{"compound": "Rb₂TiSb₂S₆", "space_group": "P3̄, No. 147", "method": "DFT (r2SCAN)", "electronic part of the relative permittivity at the r²SCAN level": 8.03}
{"compound": "rubidium cobalt iodide RbCoI₃", "space_group": "Pm3̄m, No. 221", "method": "r²SCAN+rVV10", "formation energy from the elements [eV/atom]": -0.72}